Computed values

## Sn(101) on NaN₃(011̄2)
r2SCAN+rVV10 results
shortest nearest-neighbor distance across the interface: 2.97 Å
interfacial dipole shift: 0.455 eV

## TlIn3Se4 (I422)
r²SCAN results
theoretical density: 6.28 g/cm3
formation energy ΔEcp relative to the most competing phases: 58 meV per atom
cohesive energy per atom: 3.04 eV per atom